First-principles data

r2SCAN+rVV10 gives the reaction Si-C + H2S → Si-SH + H-C of one molecule with one Si-C bond in Si32C16O48H32 supercell representing OSG (SiCOH) with one CH2 bridge per three oxygen bridges (at one 1.85 Å bond picked for a low transition state, with the attacked Si bonded to 2 O and 2 C, and the leaving C to 2 H and 2 Si at angles of 106°, 111° and 114° to the bond) (remark: the glass is a bond-switching model) a ZPE correction to the energy of the unreacted molecule next to the bond (relative to the free gas and bare glass) of 0.06 eV, a zero-point energy (ZPE) contribution to the transition state energy, referenced to the isolated molecule and the empty glass of 0.01 eV and a zero-point contribution to the energy of reaction (referenced to the isolated molecule and pristine glass) of 0.15 eV. r2SCAN+rVV10 gives the reaction Si-O + H2S → Si-SH + H-O of one molecule with one Si-O bond in phosphosilicate glass with one P to eight Si (modelled as Si32P4O74) (at one 1.61 Å bond picked as typical, with the attacked Si bonded to 4 O, and the leaving O to 2 Si at an angle of 158° to the bond) (remark: the glass is a bond-switching model) a ZPE correction to the energy of the unreacted molecule next to the bond (relative to the free gas and bare glass) of 0.08 eV, a zero-point energy (ZPE) contribution to the transition state energy, referenced to the isolated molecule and the empty glass of 0.07 eV and a zero-point contribution to the energy of reaction (referenced to the isolated molecule and pristine glass) of 0.14 eV. r2SCAN+rVV10 gives the reaction Si-O + H2S → Si-SH + H-O of one molecule with one Si-O bond in HfSiO4 (amorphous) (at one 1.63 Å bond picked for a low transition state, with the attacked Si bonded to 4 O, and the leaving O to 1 Si and 1 Hf at an angle of 121° to the bond) (remark: a learned potential made the glass; other bonds change too) a ZPE correction to the energy of the unreacted molecule next to the bond (relative to the free gas and bare glass) of 0.09 eV and a zero-point contribution to the energy of reaction (referenced to the isolated molecule and pristine glass) of 0.13 eV. r2SCAN+rVV10 predicts that the reaction Ge-Se + NH3 → Ge-NH2 + H-Se of one molecule with one Ge-Se bond in GeSe (amorphous) (at one 2.4 Å bond picked as typical, with the attacked Ge bonded to 4 Se, and the leaving Se to 2 Ge at an angle of 98° to the bond) (remark: a learned potential made the glass; other bonds change too) has a ZPE correction to the energy of the unreacted molecule next to the bond (relative to the free gas and bare glass) of 0.12 eV. r2SCAN+rVV10 gives the reaction Si-CH3 + CH3OH → Si-OCH3 + CH4 of one molecule with one Si-CH3 bond in organosilicate glass (SiCOH) with one methyl group to three Si (modelled as Si30C10O55H30) (at one 1.83 Å bond picked as typical, with the attacked Si bonded to O at 1.61, O at 1.62, O at 1.64 and C at 1.83 Å, and the leaving C to 3 H and 1 Si at angles of 110°, 111° and 112° to the bond) (remark: the glass is a bond-switching model) a ZPE correction to the energy of the unreacted molecule next to the bond (relative to the free gas and bare glass) of 0.09 eV, a zero-point energy (ZPE) contribution to the transition state energy, referenced to the isolated molecule and the empty glass of -0.06 eV and a reaction zero-point correction ΔZPE (vs. free gas and empty glass, by-product outgassed) of -0.01 eV. r2SCAN+rVV10 predicts that the reaction Al-O + H2 → Al-H + H-O of one molecule with one Al-O bond in HfAl2O5 (amorphous) (at one 1.66 Å bond picked for a low transition state, with the attacked Al bonded to 4 O, and the leaving O to 2 Al at an angle of 139° to the bond) (remark: a learned potential made the glass; other bonds change too) has a ZPE correction to the energy of the unreacted molecule next to the bond (relative to the free gas and bare glass) of 0.17 eV. r2SCAN+rVV10 predicts that the reaction As-As + HCl → As-Cl + H-As of one molecule with one As-As bond in As2Se3 (amorphous) (at one 2.55 Å bond picked for a low transition state, with the attacked As bonded to 2 Se and 1 As, and the leaving As to 1 Se and 2 As at angles of 85° and 101° to the bond) (remark: a learned potential made the glass) has a ZPE correction to the energy of the unreacted molecule next to the bond (relative to the free gas and bare glass) of 0.03 eV and a zero-point contribution to the energy of reaction (referenced to the isolated molecule and pristine glass) of 0.05 eV. r2SCAN+rVV10 gives the reaction Si-O + CH3OH → Si-OCH3 + H-O of one molecule with one Si-O bond in borophosphosilicate glass (BPSG) with 3 B and 2 P atoms per 14 Si atoms (Si28B6P4O75 cell) (at one 1.6 Å bond picked as typical, with the attacked Si bonded to 4 O, and the leaving O to 2 Si at an angle of 138° to the bond) (remark: the glass is a bond-switching model) a ZPE correction to the energy of the unreacted molecule next to the bond (relative to the free gas and bare glass) of 0.12 eV and a zero-point contribution to the energy of reaction (referenced to the isolated molecule and pristine glass) of 0.08 eV.